Bi3Te2S (P-3m1), Li substituting for Bi (next to 6 Te), 1 in 18; r2SCAN+rVV10 (remark: doubtful); ΔE_sub: -0.89 eV